Computed values

With r²SCAN, we obtain for cubic NbVWMo (space group F-43m, no. 216) an ε2^inter(3 eV) of 21 and an ε2^inter(5 eV) of 19.
Calculations on hexagonal BaSnSb (space group P-6m2, no. 187) with r²SCAN+rVV10 yield an ε2^inter(3 eV) of 10 and an ε2^inter(5 eV) of 5.9.